C14H8Se2 (P21/c) / r²SCAN+D3(BJ) / me*: 2.16 m_e
NdAlSi2 (P-3m1) / PBEsol / formation energy per atom: -0.52 eV per atom
VCu3 (Pmmn) / HSE06 / D(E) averaged from about 0.2 eV below to about 0.2 eV above EF: 0.298 states/eV per atom / G_Hill: 61.02 GPa / Young's modulus (Voigt–Reuss–Hill average): 162.8 GPa / energy per atom referenced to the Fm-3m structure: -0.13 meV/atom / ν (Hill average): 0.334 / vL (polycrystal): 5.432 km s⁻¹
TaSiCSn (Pmm2), on the lattice of PbSiCSn / LDA / calculated band gap: 0.00 eV
RbTaBr6 (R-3m) / PET-MAD-S 1.6 (machine-learned potential) (remark: without LO-TO splitting) / highest optical phonon frequency at Γ: 229 cm⁻¹
Au8Ge (I4/mmm) / PET-MAD-S 1.6 (machine-learned potential) / bulk modulus: 114 GPa
Cs2PdS2 (Cmc21) / r²SCAN / calculated lowest direct band-gap energy E_dir: 1.583 eV
SrNb2Se6 (P-31m) / PBEsol / minimum optical phonon frequency ω_min at the Γ point (imaginary modes negative): -110.3 cm⁻¹ / lowest photon energy hν with α ≥ 10 μm⁻¹: 0.762 eV / reflectivity at 589 nm: 48.53 % / n(589 nm): 3.089 / extinction coefficient at 589 nm: 2.699 / n(193 nm): 1.448
SmAg2Ge2 (I4/mmm) / PBEsol / formation energy per atom: -0.43 eV per atom
CdMg3Zn4Se8 (P3m1) / r²SCAN+rVV10 / volume per atom: 24.5 Å^3/atom
Sb2SO6 (Ccce), using the Sb2SeO6 cell parameters / HSE06 / calculated band gap: 3.14 eV
PbMg7S6Se2 (P3m1) / LDA (remark: doubtful) / hole conductivity effective mass (directional harmonic mean): 0.698 m_e
BaPtTeS6 (P312) / r²SCAN / cell parameter a: 6.292 Å / c-axis length: 6.967 Å / mass density: 4.536 g/cm^3 / mean nearest-neighbour (NN) spacing: 2.471 Å
Ge3Sn2SeTe4 (Imm2), biaxially strained by +2% in the (001) plane / HSE06 / calculated band gap: 0.34 eV
calomel (mercurous chloride) / HSE06+D3 / calculated lowest direct band-gap energy E_dir: 4.132 eV / hole conductivity effective mass (directional harmonic mean): 1.318 m_e
W5S8 (C2/m) / PET-MAD-S 1.6 (machine-learned potential) (remark: without LO-TO splitting) / highest optical phonon frequency at Γ: 431 cm⁻¹
Al7PAs6 (R3m), +1% biaxial strain in the (0001) plane / LDA / calculated band gap: 1.45 eV
Y4ZnPdAu2Al8 (Cm), uniaxially strained by -3% along [001] / r²SCAN / D(E) averaged from about 0.4 eV below to about 0.4 eV above EF: 0.327 states/eV per atom / strain energy per atom: 8.971 meV/atom / longitudinal stress in uniaxial tension (+) or compression (−): -5.169 GPa
CoPdSi4 (R-3m) / r²SCAN / mass density: 5.475 g/cm^3 / mean nearest-neighbour (NN) spacing: 2.316 Å / cell parameter a: 3.858 Å / c-axis length: 19.61 Å / average Co-site bond length (8 nearest neighbors): 2.320 Å
Y2HfCu6 (P6/mmm) / PBEsol / single-crystal elastic constant C33: 106.3 GPa / single-crystal elastic constant C44: 27.11 GPa / ν (Hill average): 0.378 / vL (polycrystal): 4.094 km s⁻¹ / vt (polycrystal): 1.812 km s⁻¹ / θD^el: 239.4 K
AuCl3 (P21/c) / GW (G0W0 from PBEsol) / calculated band gap: 2.81 eV
nickel trifluoride (Pm-3m) / MACE-MPA-0 (machine-learned potential) / vL (polycrystal): 5.380 km s⁻¹ / vt (polycrystal): 3.224 km s⁻¹ / θD^el: 434.9 K
Pt4In3Ga (I4/mmm) / PET-OMAD-S (machine-learned potential) / volume per atom: 16.8 Å^3/atom
LaPd (Cmcm) / MACE-MPA-0 (machine-learned potential) / formation energy per atom: -0.84 eV per atom [measured: formation enthalpy = -150 kJ/mol (298 K, high temperature calorimetry)]
TiNb4 (C2/m), uniaxially strained by -1.6% along [100] / r²SCAN / d_max from Ti to its first coordination shell: 3.261 Å / average transverse strain: 0.591 %
Bi2SiN2O2 (P-3m1) / LDA / me*: 0.55 m_e
Ni2TaAl (P4/mmm) / LDA (remark: doubtful: it includes the strain energy of another functional's geometry) / formation energy per atom: -0.47 eV per atom
In3GaAl2As6 (C222) / HSE06 / calculated band gap: 1.20 eV
MgHg3S3Te (P3m1) / PET-OMat-S (machine-learned potential) / G_Hill: 14.80 GPa / Young's modulus (Voigt–Reuss–Hill average): 39.92 GPa / single-crystal elastic constant C11: 63.01 GPa / single-crystal elastic constant C12: 35.32 GPa / single-crystal elastic constant C13: 31.46 GPa / single-crystal elastic constant C33: 73.28 GPa
CHN (I4mm), at 2 GPa / HSE06+D3 / calculated band gap: 8.02 eV
Nb3S2 (I4/mmm) / LDA (VWN) / D(E) averaged from about 0.2 eV below to about 0.2 eV above EF: 0.500 states/eV per atom
HfRhIn5 (P4/mmm), 0.5 GPa / LDA / volume per atom: 20.3 Å^3/atom